{"formula": "Ti2Mo3Si3", "sg": "Ibam", "xc": "MACE-MPA-0 (machine-learned potential)", "remark": "without LO-TO splitting", "maximum zone-center phonon frequency (no LO-TO splitting) [cm⁻¹]": 394}
{"formula": "ordered Mg0.2Cd0.4Hg0.4Se", "sg": "I-4m2", "xc": "MACE-MPA-0 (machine-learned potential)", "remark": "without LO-TO splitting", "maximum zone-center phonon frequency (no LO-TO splitting) [cm⁻¹]": 270}